First-principles data

amorphous Ge50Si11S39 (at.%)
functional: r²SCAN with HSE06's shift
remark: a learned potential made the glass
n (λ = 1550 nm): 3.367